Computed values

V2Cr3 (space group I4/mmm), -1% (001) biaxial strain; r2SCAN-L; calculated Eg: 0.00 eV
Cr4IrRhSi2 (space group P-4m2); r²SCAN (remark: doubtful); calculated Eg: 0.00 eV